Calculated properties

With a mean-field microkinetic model on optB88-vdW//rev-vdW-DF2 (worse than guessing on published processes), we obtain for thermal ALD of Ir on Ir(211) from Ir(MeCp)(chd), then H2 (doses: 10 Pa for 2 s then 100 Pa for 10 s, with 5 s purges, chd: 1,3-cyclohexadiene) (remark: this model missed its lab check; every site acts as a step edge in the model; the precursor already loosens a ligand as it lands; the model has no sink for the precursor's carbon, so any that stays limits growth; unlimited, CVD-like growth from an endless supply of gas, with solid C favoured; not yet steady) a net growth per cycle of iridium at a deposition temperature of 200 °C of 1.6 atoms/nm².